{"formula": "(111) face of silicon whose topmost atoms each carry a single hydrogen atom", "case": "surface Si atom (bonded to 3 Si, and to Hf of the adsorbate; 0.2 Å above the adsorbate-free surface's top heavy atom) beside the adsorbed product of the step Si-H* + Hf(NEtMe)4 → Si-Hf(NEtMe)3* + HNEtMe, areal coverage of 0.87 per square nanometer", "xc": "HSE06 ΔSCF on r2SCAN+rVV10 geometries", "remark": "its lab check passed, but had no case like this; the product may have lower forms", "core-level Si 2p3/2 binding energy (from the vacuum level of the adsorbate-free surface, calibrated to one measured line) [eV]": 103.71, "core-level Si 2p3/2 binding-energy shift (relative to the substrate's own line) [eV]": -0.35}
{"formula": "clean (110) surface of NiAl", "case": "Si atom (bonded to 2 H, and to 2 Ni of the surface) of intact adsorbed SiH2I2, areal coverage of 1.08 per square nanometer", "xc": "r2SCAN ΔSCF on r2SCAN+rVV10 geometries", "remark": "its lab check passed, but had no case like this; partly dissociated, with a bond stretched by over 18%", "core-level Si 2p3/2 binding energy (from the Fermi level, calibrated to one measured line) [eV]": 100.17}
{"formula": "pristine β-Si3N4(0001)", "case": "surface Si atom (bonded to 3 N, and to C of the adsorbate; 0.2 Å below the adsorbate-free surface's top heavy atom; one of 2 alike) beside reacted AlMe2Cl (split into Al (on N), 2 × CH3 (on Si) and Cl (on Si)), areal coverage of 0.67 per square nanometer", "xc": "PBEsol ΔSCF on r2SCAN+rVV10 geometries", "remark": "its lab check passed, but had no case like this; the surface is metastable, as it has a lower form; other products may be lower", "core-level Si 2p3/2 binding energy (from the vacuum level of the adsorbate-free surface, calibrated to one measured line) [eV]": 106.89, "core-level Si 2p3/2 binding-energy shift (relative to the substrate's own line) [eV]": 0.16}
{"formula": "amorphous SiO2 with 4.1 Si-CH3 per nm²", "case": "surface Si atom (bonded to 3 O, and to O of the adsorbate; 2.0 Å below the adsorbate-free surface's top heavy atom) beside reacted 2,2,6,6-tetramethyl-3,5-heptanedione (enol) (turned into C12H23O2 (with CH3 from the slab, on Si)), coverage 0.34 per nm²", "xc": "HSE06 ΔSCF on r2SCAN+rVV10 geometries", "remark": "its lab check passed, but had no case like this; one small patch, and a learned potential made the glass; other products may be lower", "core-level Si 2p3/2 binding energy (from the vacuum level of the adsorbate-free surface, calibrated to one measured line) [eV]": 108.01, "core-level Si 2p3/2 binding-energy shift (relative to the substrate's own line) [eV]": -0.10}
{"formula": "bare NiSi (010) substrate (Pnma axes, b < a, c)", "case": "surface Si atom (bonded to 4 Ni and Si, and to I of the adsorbate; level with the adsorbate-free surface's top heavy atom; one of 2 alike) beside reacted SiI4 (split into I2Si (on Ni and Si) and 2 × I (on Ni and Si)), areal coverage of 0.89 per square nanometer", "xc": "r2SCAN ΔSCF on r2SCAN+rVV10 geometries", "remark": "its lab check passed, but had no case like this; the thin slab distorts; the surface is metastable, as it has a lower form; other products may be lower", "core-level Si 2p3/2 binding energy (from the Fermi level, calibrated to one measured line) [eV]": 99.63, "core-level Si 2p3/2 binding-energy shift (relative to the substrate's own line) [eV]": 0.06, "initial-state part of the Si 2p3/2 shift (relative to the substrate's own line) [eV]": 0.14, "final-state (screening) part of the Si 2p3/2 shift (relative to the substrate's own line) [eV]": -0.08}
{"formula": "bare CoSi2(111) slab whose topmost trilayer is Si–Co–Si", "case": "Si atom (bonded to 2 H and 2 N, and to Co of the surface) of intact adsorbed SiH2(NMe2)2, areal coverage of 0.91 per square nanometer", "xc": "r2SCAN ΔSCF on r2SCAN+rVV10 geometries", "remark": "its lab check passed, but had no case like this; partly dissociated, with a bond stretched by over 18%", "core-level Si 2p3/2 binding energy (from the Fermi level, calibrated to one measured line) [eV]": 99.90, "core-level Si 2p3/2 binding-energy shift (relative to the substrate's own line) [eV]": 0.51, "initial-state part of the Si 2p3/2 shift (relative to the substrate's own line) [eV]": -0.18, "final-state (screening) part of the Si 2p3/2 shift (relative to the substrate's own line) [eV]": 0.69}
{"formula": "clean (001)-oriented C54 TiSi2 surface", "xc": "RPBE ΔSCF on r2SCAN+rVV10 geometries", "remark": "its lab check passed, but had no case like this; the thin slab distorts; the surface is metastable, as it has a lower form", "core-level Si 2p3/2 binding energy (interior line, in the bulk, from the Fermi level, calibrated to one measured line) [eV]": 99.08}
{"formula": "gaseous trimethylsilane (SiHMe3)", "case": "Si atom (bonded to H and 3 C), molecule in isolation", "xc": "PBEsol ΔSCF on r2SCAN+rVV10 geometries", "core-level Si 2p3/2 binding energy (from the vacuum level, calibrated to one measured line) [eV]": 105.99, "core-level Si 2p3/2 binding-energy shift (relative to Si bonded to 4 H in gaseous SiH4) [eV]": -1.11}
{"formula": "Al(111) (clean surface)", "case": "Si atom (in C2H6Si; bonded to 2 C, and to 2 Al of the surface) of the adsorbed product of the step SiMe3* → SiMe2* + Me* (earlier: SiMe3(NMe2) dissociates at its bond to NMe2), areal coverage of 0.91 per square nanometer", "xc": "RPBE ΔSCF on r2SCAN+rVV10 geometries", "remark": "its lab check passed, but had no case like this; the product may have lower forms", "core-level Si 2p3/2 binding energy (from the Fermi level, calibrated to one measured line) [eV]": 99.18}
{"formula": "clean (0001)-oriented α-Al2O3 surface", "case": "Si atom (in C3H9Si; bonded to 3 C, and to O of the surface) of the adsorbed product of the step SiMe3(NMe2) → SiMe3* + NMe2*, areal coverage of 0.73 per square nanometer", "xc": "HSE06 ΔSCF on r2SCAN+rVV10 geometries", "remark": "its lab check passed, but had no case like this; the product may have lower forms", "core-level Si 2p3/2 binding energy (from the vacuum level of the adsorbate-free surface, calibrated to one measured line) [eV]": 105.39}